Calculated properties

HSE06 run on Ti8GaC4 (#87), neutral carbon interstitial (C_i), simulation box of 26 atoms finished: D(E) averaged from about 0.4 eV below to about 0.4 eV above EF = 0.357 states/eV per atom
HSE06 run on YCuMnGe2 (#119), neutral germanium-site vacancy (V_Ge), simulation box of 25 atoms finished: D(E) averaged from about 0.4 eV below to about 0.4 eV above EF = 0.298 states/eV per atom, spin polarisation near the Fermi level = -16.93 %, total magnetization of the cell = 21.56 μB, maximum site-projected spin moment = 4.320 μB
GGA-PBEsol run on CuAu-type NbIr, palladium at the niobium position (Pd_Nb), substituted fraction x = 1/16 finished: D(E) averaged from about 0.4 eV below to about 0.4 eV above EF = 0.812 states/eV per atom
rVV10 run on Mn2Ga2S5 (#164) (remark: not the ground state; doubtful: the moment doesn't fit the electron count, so bands are partly filled on this k-mesh) finished: D(E) averaged from about 0.4 eV below to about 0.4 eV above EF = 0.284 states/eV per atom, spin polarisation near the Fermi level = 6.25 %, maximum site-projected spin moment = 4.188 μB
HSE06 run on Ti6InBi (#38), neutral bismuth-site vacancy (V_Bi), simulation box of 32 atoms (remark: doubtful: the average over energy may be far from the value at the Fermi level itself, and can even change the other way) finished: D(E) averaged from about 0.4 eV below to about 0.4 eV above EF = 0.805 states/eV per atom
GGA-PBEsol run on TiCr2 (Fd-3m), Ta substituting for Cr, 1 in 16 finished: D(E) averaged from about 0.4 eV below to about 0.4 eV above EF = 0.718 states/eV per atom
HSE06 run on Y6Si2SbTe3 (#2), neutral antimony-on-tellurium antisite defect (Sb_Te) (site 1 of 2), simulation box of 36 atoms finished: D(E) averaged from about 0.4 eV below to about 0.4 eV above EF = 0.156 states/eV per atom
HSE12 run on Pd9CuBi2 (P4/mmm) finished: D(E) averaged from about 0.4 eV below to about 0.4 eV above EF = 0.344 states/eV per atom
HSE06 run on TiTa2Mo (Immm), Sn substituting for Ta, 1 in 18 finished: D(E) averaged from about 0.4 eV below to about 0.4 eV above EF = 0.814 states/eV per atom
GGA-PBEsol run on Mn2PtNi9 (#65), neutral nitrogen at an interstitial site (N_i), simulation box of 24 atoms finished: D(E) averaged from about 0.4 eV below to about 0.4 eV above EF = 1.281 states/eV per atom, spin polarisation near the Fermi level = -11.18 %, total magnetization of the cell = 19.95 μB, maximum site-projected spin moment = 3.072 μB
r²SCAN run on MnCoSn4 (#12), nickel at the cobalt position (Ni_Co), substituted fraction x = 1/4 (remark: doubtful) finished: D(E) averaged from about 0.4 eV below to about 0.4 eV above EF = 0.431 states/eV per atom, spin polarisation near the Fermi level = 5.13 %, total magnetization of the cell = 0.519 μB, maximum site-projected spin moment = 3.940 μB
HSEsol run on V2Ru3 (I4/mmm), neutral Ru vacancy (4-fold site), 25-atom cell finished: D(E) averaged from about 0.4 eV below to about 0.4 eV above EF = 0.516 states/eV per atom